Calculated properties

When W3TeO12 (P1, #1) is calculated with r²SCAN shifted to the HSE06 gap, the photon energy hν at the 1 per micron onset of direct absorption is 3.92 eV, the calculated energy difference ΔE (absorption onset minus band gap) is 0.60 eV, the photon energy hν at the 10 per micron onset of direct absorption is 4.47 eV, the direct contribution to the absorption coefficient at 589 nm is 0.00 per μm and the theoretical maximum power conversion efficiency of a 0.5 μm thick solar cell from direct absorption is 0.1 %.